{"compound": "(1 1 0)-oriented AuCu2Al surface", "space_group": "Pmmm, no. 47", "system": "6.6 Å thick", "method": "DFT (PBEsol)", "mean nearest-neighbour (NN) spacing [angstrom]": 2.571, "film thickness t from the outermost nuclear positions [angstrom]": 4.580, "minimum atomic pair distance r_min [angstrom]": 2.508}
{"compound": "ZrTiSi2", "space_group": "Pmc21", "system": "(010) surface, 15.4 Å film", "method": "DFT (PBEsol)", "workfunction [eV]": 3.80}
{"compound": "HfTaSe4", "space_group": "C2/m", "system": "sheet, 1 layer", "method": "optB88-vdW", "remark": "doubtful: it includes the strain energy of another functional's geometry", "E_f [eV atom⁻¹]": -0.97}
{"compound": "β-GaSe", "space_group": "P6_3/mmc, no. 194", "system": "2D form, 3L", "method": "PET-MAD-S 1.6+D3(BJ) (machine-learned potential)", "energy of cleavage [J m-2]": 0.32}